vdW-DF3-opt2 predicts that MgY2Ga2 [P4/mbm] has a density of electronic states g(E) within roughly 0.2 eV on either side of the Fermi level of 0.724 states/eV per atom. HSE gives the RhPdAs(10-10) surface [P-62m] (11.1 Å film) a density of electronic states g(E) within roughly 0.2 eV on either side of the Fermi level of 0.255 states/eV per atom.